Ga4SnSb2Te in I-42m, temperature: 600, bands: hse06, doping: 19 by Boltzmann transport at a constant relaxation time (r2SCAN's bands fitted to HSE06's, with spin-orbit coupling) → Seebeck coefficient at 600 K and a hole concentration of 10¹⁹ cm⁻³ in the constant relaxation time approximation 305 uV/K, hole conductivity effective mass at 600 K and a carrier concentration of 10¹⁹ cm⁻³ 0.36 m_0, N_v*K* for 10¹⁹ holes/cm³ at T = 600 K 1.8, (S²σ)_max for hole doping (CRTA, τ = 10 fs, T = 600 K) 14.3 μW/(cm K²), doping-optimized p-type power factor along the most favorable axis at 600 K for a 10 fs scattering time 14.5 μW/(cm K²), thermoelectric power factor (PF) anisotropy ratio, best/worst axis, with hole doping optimised for the best axis (T = 600 K) 1.0
ordered Mg0.5Cd0.5Te0.25Se0.75 in C2 by r2SCAN+rVV10 → theoretical density 4.61 g cm⁻³, E_compound − E_competing phases 49 meV atom⁻¹, atomization energy per atom 3.11 eV atom⁻¹
LiAlTiO4 in P4322, temperature: 300 by r2SCAN+U+rVV10 → largest principal value of the r2SCAN+U BTE lattice thermal conductivity tensor at room temperature 9.18 W/(m·K), κ_l,avg (300 K, isotopically pure, BTE, r²SCAN+U) 8.85 W/(m·K), four-phonon scattering fraction for heat-carrying modes at room temperature from the Boltzmann transport equation with r2SCAN+U 4.7 %, phonon mean free path at 50% cumulative lattice thermal conductivity at room temperature (BTE, r2SCAN+U) 83.4 nm, lattice thermal conductivity along the a axis at room temperature from the Boltzmann transport equation with r2SCAN+U 8.61 W/(m·K), r2SCAN+U phonon thermal conductivity in the b direction at room temperature from the Boltzmann transport equation 8.61 W/(m·K)
CsPt2Bi2 in C2/m by r2SCAN+rVV10 → shear modulus G 15 GPa, tensile modulus 38 GPa
AgMg2GaTe4 in I-42m, temperature: 300, grain: 2 by r2SCAN+rVV10 → κ_L along the highest-κ direction at room temperature (r2SCAN, BTE) 2.60 W/(m·K), isotropic average of the lattice thermal conductivity tensor at room temperature without isotopic disorder (phonon Boltzmann equation, r2SCAN meta-GGA) 2.59 W/(m·K), four-phonon scattering rate of heat-carrying phonons normalized to their total rate at room temperature (Boltzmann equation, r2SCAN functional) 23.6 %, thermal-conductivity-weighted median phonon mean free path at room temperature from r2SCAN BTE calculations 82.8 nm, r2SCAN-BTE κ_l ∥ a at room temperature 2.60 W/(m·K), BTE-calculated b-direction phonon thermal conductivity κ_ph at room temperature in r2SCAN 2.60 W/(m·K)
NaAg3O2 in Ibam by DD-r2SCANH with spin-orbit coupling → theoretical band-gap energy 2.04 eV
CuMg2GaSe4 in I-4, temperature: 600, bands: hse06, carriers: electrons, doping: 19 by strained cells' stresses (r2SCAN) → longitudinal elastic constant supplied to AMSET 88 GPa
Th2Au3Al4Si2 in Cmmm, (110) slab by DFT-r2SCAN → surface energy 1.41 J m-2